Calculated properties

[HSE06 on r2SCAN geometries] amorphous InGaZnO4 (a-InGaZnO4), H atom (neighbours Zn at 1.75 Å (which has 3 O), In at 2.13 Å (5 O); nearest O at 2.59 and 2.70 Å; H at 1.91 Å) at an O vacancy holding two H (charge +1; as two H on metals; the missing O was bonded to 3 In and 1 Zn; nearest metals Zn at 1.7 Å, In at 2.3 Å, In at 2.3 Å, In at 2.5 Å and Zn at 3.0 Å) (remark: a learned potential made the glass; the structure isn't a minimum in HSE06; this form is never the stable one in HSE06): net s spin on the atom (in its PAW sphere) = 0.144 electrons